{"compound": "GeHf", "space_group": "Pnma, #62", "system": "single uranium impurity atom", "method": "r2SCAN", "heat of solution of U on Hf's site [eV]": -0.14, "heat of solution of U on Hf's site at saturation [eV]": 0.97, "change of volume by one atom of U on Hf's site [Å³]": 11.2, "binding energy of U on Hf's site with a vacancy [eV]": 0.03}